DFT results

Compound & Symmetry & System & Functional & Formation energy [eV] \\
\hline
In$_{3}$P$_{2}$As & Imm2 & neutral As-site vacancy ($\mathrm{V_{As}}$), 30-atom supercell, elemental reference states & SevenNet-0 (machine-learned potential) & 1.75 \\